collision-limit rate theory on PBE0-D3(BJ)//ωB97X-D3(BJ) gives the gas-phase ligand exchange TaF5 + Al(CH3)2Cl → TaClF4 + Al(CH3)2F (remark: not checked against measurements; no saddle was found, and the real rate may be far lower; the pair may be trapped as a complex) a log10 of an upper bound on the rate constant in cm³ molecule⁻¹ s⁻¹ (100 °C, high-pressure limit) of -10.3, a log10 of an upper bound on the rate constant in cm³ molecule⁻¹ s⁻¹ (200 °C, high-pressure limit) of -10.0, a log10 of an upper bound on the rate constant in cm³ molecule⁻¹ s⁻¹ (300 °C, high-pressure limit) of -9.9 and a log10 of an upper bound on the rate constant in cm³ molecule⁻¹ s⁻¹ (400 °C, high-pressure limit) of -9.8.
ωB97M-V//ωB97X-D3(BJ) gives the gas-phase dissociative ionization e⁻ + GaOBr → GaBr + O⁺ + 2 e⁻ (remark: not checked against measurements) a thermochemical threshold energy at 0 K of 16.72 eV.
PBEsol (partly with r²SCAN force constants) + T-matrix and Boltzmann transport predicts that a Mo_B center in c-BP (charge +1, 2 unpaired electrons, no free-carrier scattering, 1e20 defects/cm³) (remark: the same calculation in r2SCAN missed its lab check on dopants that give free carriers; leaves out scattering by the defect's spin or reorientation; from a small supercell, whose images affect the defect strongly) has a mean phonon-defect scattering rate (1.5 THz) of 0.82 ns⁻¹, a mean phonon-defect scattering rate (2 THz) of 5.1 ns⁻¹, a mean phonon-defect scattering rate (3 THz) of 630 ns⁻¹, a mean phonon-defect scattering rate (4 THz) of 41 ns⁻¹, a mean phonon-defect scattering rate (6 THz) of 150 ns⁻¹ and a mean phonon-defect scattering rate (8 THz) of 160 ns⁻¹.
scalar-relativistic r²SCAN gives an isolated pair of neutral Ba and Pb atoms (lowest electronic state found, spin-unrestricted) a net number of unpaired spins (1.1 Å apart) of 0.00, a net number of unpaired spins (1.2 Å apart) of 0.00, a net number of unpaired spins (1.3 Å apart) of 0.00, a net number of unpaired spins (1.4 Å apart) of 0.00, a net number of unpaired spins (1.5 Å apart) of 0.00 and a net number of unpaired spins (1.6 Å apart) of 0.00.
r2SCAN gives a regular Si-Si bond near the interface of Si4O5N2 on Si(001) (1.0 Å into the Si from interface 1, total charge 0, reaction: Si-Si + H2 → Si-H + H-Si) (remark: one path at one site in one model; not checked against measurements) a forward barrier of 2.12 eV, a reverse barrier of 1.66 eV and a reaction energy (final less initial state) of 0.46 eV.
HSE06 on r²SCAN geometries gives an O atom (bonded to 1 Ga and 2 Zn; 3.74 Å from the defect) at interstitial H (charge -1; as a hydroxyl; nearest metals Zn at 2.4 Å, Ga at 2.5 Å, In at 2.6 Å, In at 2.7 Å and In at 2.8 Å) in amorphous oxide with a metal composition of In:Ga:Zn = 5:1:3 (remark: such values missed their lab check; a learned potential made the glass; metals trap two of the electrons, and in HSE06 such forms are almost never as stable as charge +1) a quadrupole coupling C_Q of ¹⁷O of 5.51 MHz.
r²SCAN+rVV10//rev-vdW-DF2 predicts that solid C8H18Si2 (SMILES C[Si](C)(C)C#C[Si](C)(C)C) (molecular crystal, space group P21/c, 2 formula units per primitive cell) (remark: the same calculation in rev-vdW-DF2 missed its lab check on differences between like compounds) has a static sublimation energy (no vibrations) of 78.8 kJ/mol and a sublimation enthalpy at 298 K of 72.9 kJ/mol.
DD-PBE0 on HSE06 geometries predicts that a N_O center in beta-Ga2O3 (charge 0, spin 1/2, on the O site with 3 Ga at a mean 1.87 Å, about Cs symmetry, nucleus: Ga with 3 O at 1.84 to 1.87 Å and 1 N at 1.88 Å, 1.88 Å from the atom with the most spin, mean of 2 alike) (remark: the isotropic part lacks core polarization) has an isotropic ⁶⁹Ga hyperfine coupling a of -126 MHz and an axial ⁶⁹Ga hyperfine coupling b (A∥ = a + 2b) of 3.05 MHz.
ωB97X-D3(BJ) predicts that the gas-phase reaction HfCl4 + SiF(OSiH3)3 → HfCl3F + SiCl(OSiH3)3 (second reactant: a molecular model of a fluoride; surface modeled: silica) has a reaction entropy at 298 K and 1 bar of 31.3 J/(mol K) and a zero-point contribution to the reaction enthalpy of -2.0 kJ/mol.
r²SCAN+rVV10 predicts that MoCl5 adsorbed on bare bixbyite-structured Y2O3(111) (coverage 0.52 per nm², reacted: split into MoCl4 (on O and Y) and Cl (on Y), 1 Mo-Cl bond opened) (remark: not checked against measurements; other products may be lower) has a reactive adsorption energy from the gas (negative if exothermic) of -4.59 eV.
RPBE on r²SCAN+rVV10 geometries predicts that one Co adatom on freestanding monolayer h-BN with a single V_B, in-plane lattice expanded by 2% biaxially (remark: not checked against measurements; leaving the opening costs more) has a barrier to pass through the sheet from where it lands of 0.55 eV.
ωB97M-V//ωB97X-D3(BJ) predicts that the gas-phase dissociation Ta(NEt)Cl3⁺ → Ta(NEt)Cl2 + Cl⁺ (remark: not checked against measurements) has a dissociation energy at 0 K of 8.66 eV.
DD-PBE0 on HSE06 geometries gives Si on In's site next to interstitial O in bixbyite In2O3 [Ia-3] (charge +2, spin 1/2, on the In site with 6 O at a mean 2.19 Å, about C1 symmetry, nucleus: O with 1 O at 1.32 Å and 1 Si at 1.87 Å, part of the defect and with the most spin) (remark: the sign means little, as η is near 1) a quadrupole coupling eQVzz/h of ¹⁷O of -13.6 MHz.
PBEsol on rescaled r²SCAN geometries gives a freestanding (110) thin film (t = 0.21 nm) of intermetallic RhAl [Pm-3m] (1 atomic layer, 300 K, current along [1-10]) (remark: not checked against measurements) a ballistic conductance per width (Fermi level shifted by -0.2 eV) of 3.48 G₀/nm, a ballistic conductance per width (Fermi level shifted by -0.1 eV) of 3.48 G₀/nm, a ballistic conductance per width (Fermi level shifted by +0.1 eV) of 3.21 G₀/nm and a ballistic conductance per width (Fermi level shifted by +0.2 eV) of 3.12 G₀/nm.
scalar-relativistic Hartree-Fock predicts that a free pair of neutral nitrogen and zinc atoms (lowest electronic state found, relative to the separate atoms) (remark: not checked against measurements) has an interaction energy (0.9 Å apart) of 50.65 eV, an interaction energy (1 Å apart) of 32.80 eV, an interaction energy (1.1 Å apart) of 21.74 eV, an interaction energy (1.2 Å apart) of 14.16 eV, an interaction energy (1.3 Å apart) of 9.115 eV and an interaction energy (1.4 Å apart) of 5.919 eV.
DD-PBE0 gives F interstitial in amorphous In-Ga-Zn-O (In:Ga:Zn = 2:1:1) (mean over sites, Fermi level at the conduction band minimum, against ½F2) (remark: a learned potential made the glass; not checked against measurements) a formation energy (charge -1) of -3.34 eV.